crystal	case	theory	remark	bulk-to-segregation-site energy difference for the solute, substitutional in bulk CuAl₂ as reference (negative = exothermic segregation) [eV]
Ge replacing Cu at the (112)[11̄0] STGB in θ-CuAl₂	solute at the most compressed Cu site of the GB, 1 atom per 0.83 nm²	r²SCAN	not checked against measurements	0.35